We ran r2SCAN+rVV10+SOC on Ir_Pt in PtCoWTi (Pmmm) (1 in every 8 substituted) and found that its DOS within ~0.4 eV of EF is 0.821 states/eV per atom.
When Al2AuPtCa (Fmm2) is calculated with LDA+SOC, the DOS within ~0.4 eV of EF is 0.468 states/eV per atom.
We ran mBEEF on ZrHfN (P3m1) and found that its DOS within ~0.4 eV of EF is 0.681 states/eV per atom.
We ran DFT (r2SCAN) on V_Rh (q = 0) in AlRh2W (P4/mmm) (32 atoms per supercell) and found that its DOS within ~0.4 eV of EF is 0.397 states/eV per atom.
When Y_i (q = 0) in Al3PtY3Si2 (P-62m) (27 atoms per supercell) is calculated with TM, the DOS within ~0.4 eV of EF is 0.416 states/eV per atom.
When Ac_i (q = 0) in CoAc4Cl5 (C2/m) (30 atoms per supercell) is calculated with DFT (r2SCAN) (remark: doubtful: the cells may be in different spin or electronic states, so their differences needn't come from the stated change), the DOS within ~0.4 eV of EF is 0.392 states/eV per atom.
When V7ScTa4 (Cmm2) (closely spaced dopants) is calculated with TPSS (remark: doubtful: the average over energy may be far from the value at the Fermi level itself, and can even change the other way), the DOS within ~0.4 eV of EF is 1.340 states/eV per atom.
When In_Au in Al3Au2PtZr2Hf (Amm2) (1 in every 8 substituted) is calculated with hybrid DFT (HSE06), the DOS within ~0.4 eV of EF is 0.251 states/eV per atom.
We ran optB88-vdW on NiIrY2 (Fm-3m) and found that its DOS within ~0.4 eV of EF is 0.545 states/eV per atom.
We ran r2SCAN+rVV10 on Sr4Ni4SbAs3N2 (P1) and found that its DOS within ~0.4 eV of EF is 0.578 states/eV per atom.
We ran r2SCAN+SOC on V_Ca (q = 0) (8-fold site) in SnAu4Ca3 (R-3m) (32 atoms per supercell) and found that its DOS within ~0.4 eV of EF is 0.363 states/eV per atom.
We ran DFT (r2SCAN) on Cr6NbGe6 (P6/mmm) and found that its DOS within ~0.4 eV of EF is 0.838 states/eV per atom.